r²SCAN gives a Zn atom (bonded to 4 O; 3.79 Å from the defect) at interstitial H (charge +1; as a hydroxyl; nearest metals Zn at 2.2 Å, Ga at 2.4 Å, Zn at 2.6 Å, Zn at 2.7 Å and In at 2.7 Å) in a-InGaZnO₄ cooled at a rate of 270 × 10¹² K/s (remark: such values missed their lab check; a learned potential made the glass) a quadrupole coupling C_Q of ⁶⁷Zn of 21.4 MHz and a field-gradient asymmetry η of 0.12.